First-principles data

formula	space group	case	method	result
rock-salt burnt lime	Fm-3m, cubic	under +4.5% shear between [110] and [001]	DFT (PBEsol)	energy relative to the unstrained cell 6.624 meV/atom; shear stress 3.493 GPa
Si4C3Ge	I-42m	-0.5% uniaxial strain along [110]	DFT (r2SCAN)	energy relative to the unstrained cell 0.352 meV/atom; uniaxial stress, positive in tension -1.746 GPa
CsTiO6Cl	P312, trigonal	biaxially strained by +2.4% in the (0001) plane	DFT-LDA	energy relative to the unstrained cell 12.33 meV/atom; mean in-plane stress, positive in tension 5.768 GPa
AgPbSeF	P4/nmm	-1.5% biaxial strain in the (001) plane	r2SCAN+rVV10+SOC	energy relative to the unstrained cell 2.559 meV/atom; mean in-plane stress, positive in tension -1.405 GPa